At the DFT-PBEsol level, BaRuF6 (R-3m) shows a maximum atom-resolved spin moment of 1.512 Bohr magnetons. At the hybrid DFT (HSE06) level, Cs2MoOBr5 (I4mm) shows a maximum atom-resolved spin moment of 0.912 Bohr magnetons. At the hybrid DFT (HSE06) level, BaFeO<sub>2</sub>H (P4/mmm, #123) (magnetic ordering: 120° spiral) shows a maximum atom-resolved spin moment of 4.080 Bohr magnetons. According to PBEsol+SOC, KYCoCl<sub>6</sub> (P312, #149) has a maximum atom-resolved spin moment of 2.465 Bohr magnetons and a maximum magnitude of the site-projected orbital moment of 1.025 Bohr magnetons. At the hybrid DFT (HSE06) level, barium iron niobate (P4/mmm, #123) (ordered P4/mmm structure with 33% unlike-atom pairs) shows a maximum atom-resolved spin moment of 4.236 Bohr magnetons. According to DFT-PBEsol, americium dioxide (I4<sub>1</sub>/amd, #141) has a maximum atom-resolved spin moment of 5.254 Bohr magnetons and a total energy relative to the CaF₂-type structure of 157.4 meV/atom. According to hybrid DFT (HSE06), Cu<sub>2</sub>Fe<sub>2</sub>TeO<sub>6</sub> (C2/m, #12) has a maximum atom-resolved spin moment of 3.590 Bohr magnetons. According to r2SCAN+rVV10, V2MoS4Se2 (P-6m2) (on the lattice of W2MoS4Se2) has a maximum atom-resolved spin moment of 1.040 Bohr magnetons. At the DFT (r2SCAN) level, rubidium nickel fluoride (Pm-3m, #221) (cell parameters taken from KNiF<sub>3</sub>) shows a maximum atom-resolved spin moment of 1.699 Bohr magnetons. At the hybrid DFT (HSE06) level, CsKRhF<sub>6</sub> (P3m1, #156) ([0001], [1-100] shear strain component = +3%) shows a maximum atom-resolved spin moment of 0.805 Bohr magnetons. According to hybrid DFT (HSE06), Gd<sub>2</sub>MoO<sub>2</sub> (I4/mmm, #139) (cell parameters taken from Gd<sub>2</sub>BiO<sub>2</sub>) has a maximum atom-resolved spin moment of 6.865 Bohr magnetons. According to HSE12s, MgMoF<sub>6</sub> (P-31c, #163) has a maximum atom-resolved spin moment of 1.316 Bohr magnetons. At the hybrid DFT (HSE06) level, Sr<sub>3</sub>LaRuZnO<sub>8</sub> (Amm2, #38) (-1.6% (100) biaxial strain) shows a maximum atom-resolved spin moment of 2.109 Bohr magnetons. At the optPBE-vdW level, Rb<sub>2</sub>MnBr<sub>4</sub> (Fmmm, #69) (-1% uniaxial strain parallel to [001]) shows a maximum atom-resolved spin moment of 4.319 Bohr magnetons. At the DFT (r2SCAN) level, Mn4FeRu3Ni4Ga4 (P-43m) (+1.5% uniaxial strain along [111], other dimensions held) shows a maximum atom-resolved spin moment of 3.470 Bohr magnetons and a stress along the uniaxial loading direction (positive for tension) of 4.982 GPa. According to DFT-PBEsol, GdPdBi (F-43m, #216) has a maximum atom-resolved spin moment of 6.808 Bohr magnetons. According to HLE16, KRbU<sub>2</sub>O<sub>6</sub> (Fm-3m, #225) has a maximum atom-resolved spin moment of 1.401 Bohr magnetons and a median energy of optical transitions of 4.279 eV. According to vdW-DF2, BaLaFeTiO6 (I-4) (remark: not the ground state) has a maximum atom-resolved spin moment of 3.877 Bohr magnetons. At the LDA (VWN) level, CrRuP (Pnma, #62) (under an applied pressure of 7.5 GPa) shows a maximum atom-resolved spin moment of 2.311 Bohr magnetons. At the DFT (LDA) level, cubic perovskite BaVO<sub>3</sub> (remark: doubtful) shows a maximum atom-resolved spin moment of 0.193 Bohr magnetons. According to TASK, V2OH2F2 (C2/c) has a maximum atom-resolved spin moment of 2.106 Bohr magnetons. At the hybrid DFT (HSE06) level, murdochite-type Mg<sub>6</sub>MnO<sub>8</sub> shows a maximum atom-resolved spin moment of 2.984 Bohr magnetons. At the DFT (r2SCAN) level, UCuAs<sub>2</sub> (P4/nmm, #129) (+1% (001) biaxial strain) (remark: doubtful: differences from other cells or methods may come from unequal k-meshes, smearings or other settings) shows a maximum atom-resolved spin moment of 2.244 Bohr magnetons. According to PBEsol+SOC, MnZn<sub>3</sub>Te<sub>2</sub>Se<sub>2</sub> (Cmm2, #35) (remark: not the ground state) has a maximum atom-resolved spin moment of 3.988 Bohr magnetons and a maximum magnitude of the site-projected orbital moment of 0.035 Bohr magnetons. According to PBEsol+SOC, TlPrS<sub>2</sub> (R-3m, #166) (cell parameters taken from KPrS<sub>2</sub>) has a maximum atom-resolved spin moment of 1.849 Bohr magnetons and a maximum magnitude of the site-projected orbital moment of 1.929 Bohr magnetons. According to LDA+U, SnB<sub>2</sub>VO<sub>6</sub> (R-3, #148) has a maximum atom-resolved spin moment of 1.015 Bohr magnetons. According to DFT (LDA), manganese(II) chloride (P4/nbm, #125) has a maximum atom-resolved spin moment of 4.745 Bohr magnetons. At the DFT (r2SCAN) level, Rb<sub>2</sub>FeF<sub>5</sub> (P4/mmm, #123) (+3% uniaxial strain parallel to [001]) shows a maximum atom-resolved spin moment of 4.221 Bohr magnetons, a total energy per atom referenced to zero strain of 4.325 meV/atom and a stress along the uniaxial loading direction (positive for tension) of 2.533 GPa. Measurements on unstrained Rb2FeF5 (Pnma) find an ordered moment of 3.5 μB (for Fe, extrapolated to 0 K). At the DFT (r2SCAN) level, Cu<sub>2</sub>FeAlO<sub>4</sub> (P-31m, #162) shows a maximum atom-resolved spin moment of 4.083 Bohr magnetons. At the r2SCAN+SOC level, K<sub>2</sub>BaMnV<sub>2</sub>O<sub>8</sub> (P-3m1, #164) (-2% (11-20) biaxial strain) shows a maximum atom-resolved spin moment of 4.433 Bohr magnetons and a maximum magnitude of the site-projected orbital moment of 0.002 Bohr magnetons. At the DFT-PBEsol level, InMnVF6 (P312) shows a maximum atom-resolved spin moment of 4.421 Bohr magnetons. At the DFT (r2SCAN) level, KBe3MnF9 (P-6c2) shows a maximum atom-resolved spin moment of 4.650 Bohr magnetons.